Calculated properties

1. InGaZnO4 with an amorphous structure, O atom (bonded to 1 In and 2 Zn at 1.87 to 2.04 Å), quenched structure 7, no defects: LAK on r2SCAN geometries (remark: such values missed their lab check; a learned potential made the glass; the sign means little, as η is near 1) ¹⁷O QCC (C_Q) -2.91 MHz